First-principles data

hybrid DFT (HSE06) run on Ba2TiSnO6 in Fm-3m finished: optical dielectric constant = 4.57, RI = 2.14, refractive index anisotropy (Δn) = 0.000, sub-bandgap reflectance = 0.132, electronic polarisability = 17.4 Å³ per formula unit
hybrid DFT (HSE06) run on monoclinic Ti5CaSr2Ba2O15 in Pm finished: optical dielectric constant = 4.91, RI = 2.22, refractive index anisotropy (Δn) = 0.071, sub-bandgap reflectance = 0.143, electronic polarisability = 41.5 Å³ per formula unit
hybrid DFT (HSE06) run on monoclinic WO5Se in Cc finished: optical dielectric constant = 4.10, RI = 2.02, refractive index anisotropy (Δn) = 0.283, sub-bandgap reflectance = 0.115, electronic polarisability = 11.8 Å³ per formula unit
DFT (r2SCAN) run on monoclinic TaLaBa2O6 in C2/m finished: optical dielectric constant = 4.31, ε0 − ε∞ = 34.2, RI = 2.08, refractive index anisotropy (Δn) = 0.019, sub-bandgap reflectance = 0.123, electronic polarisability = 20.3 Å³ per formula unit
hybrid DFT (HSE06) run on SrSn(PO4)2 in C2/c finished: optical dielectric constant = 2.68, RI = 1.64, refractive index anisotropy (Δn) = 0.017, sub-bandgap reflectance = 0.059, electronic polarisability = 13.8 Å³ per formula unit
DFT (r2SCAN) run on monoclinic calcium metasilicate (CaSiO3) in P2_1/m finished: optical dielectric constant = 2.75, ε0 − ε∞ = 5.12, RI = 1.66, refractive index anisotropy (Δn) = 0.012, sub-bandgap reflectance = 0.061, electronic polarisability = 5.76 Å³ per formula unit; vs experiment: CaSiO3 (phase not stated): refractive index 1.63 (powder); CaSiO3 (wollastonite, P-1): size of the birefringence 0.014 (at 589 nm, gamma minus alpha)
hybrid DFT (HSE06) run on tetragonal TaIrO4 in I4_1md finished: optical dielectric constant = 6.27, RI = 2.50, refractive index anisotropy (Δn) = 0.113, sub-bandgap reflectance = 0.184, electronic polarisability = 10.4 Å³ per formula unit
r²SCAN+U and HSE06 run on orthorhombic W2MgO6 in Pmn2_1 finished: optical dielectric constant = 9.46, ε0 − ε∞ = 22.5, RI = 3.08, refractive index anisotropy (Δn) = 0.256, sub-bandgap reflectance = 0.259, electronic polarisability = 18.3 Å³ per formula unit